Computed values

## CaH12O6I2 in P321, on the lattice of CaH12O6Br2
PBEsol results
remark: doubtful
hole eff. mass (directional harmonic avg.): 0.753 m0